compound & symmetry & system & functional & bulk elastic modulus [GPa] \\
\hline
Nb4Mn4Ni4Tl3Ga & P-43m, no. 215 & at the lattice parameters of Nb4Mn4Ni4Al3Ga & DFT-r2SCAN & 288 \\
Ba6SSe3Te2 & C2/m, no. 12 & - & PET-OMat-S+D3(BJ) (machine-learned potential) & 36 \\